[rev-vdW-DF2] elementary step BF3* + * → BF2* + F* on Mo(321) (remark: not checked against measurements): surface reaction energy ΔE, each adsorbate in its own cell = -0.55 eV
[rev-vdW-DF2] the reaction CH3C(O)2CHC(CH2)O* + O* → CH3C(O)2CHC(CH)O* + OH* on Ru(10-11) (remark: not checked against measurements): surface reaction energy ΔE, each adsorbate in its own cell = 0.65 eV
[HSE06-D3(BJ)//r2SCAN+rVV10] amorphous SiO2 with 4.1×10¹⁴ OH/cm², reaction O-[C4H12NSi]* + Hf(OiPr)4 → O-Hf(OiPr)3* + [C4H12NSi]OiPr (Hf(OiPr)4 = tetraisopropoxohafnium) at a full inhibitor layer of bis(dimethylamino)dimethylsilane (bound by SiMe2(NMe2)2 + H* → SiC4H12N* + C2H7N; 2.1 per nm²), less one molecule per cell,, 1.45 nm² surface unit cell (remark: not checked against measurements; one patch of a glass that a learned potential made; the reference layer relaxed to a lower form; the slab has a lower form): reaction energy to the adsorbed products, relative to the separated reactants = -0.92 eV, net reaction energy with reactants and products at infinite separation = 0.00 eV
[optB88-vdW//r2SCAN+rVV10] pristine W(110), reaction MoOCl4 → MoOCl3* + Cl* at a full inhibitor layer of 3-hexyne (bound by hexyne → C6H9* + ½ H2; 3.4 per nm²), 1.48 nm² surface unit cell (remark: not checked against measurements; a product has no bond to the surface, and might desorb): reaction energy to the adsorbed products, relative to the separated reactants = -1.40 eV